DFT results

With PBEsol, we obtain for ScRhSi (space group Pnma) a formation energy from the elements of -1.16 eV atom⁻¹.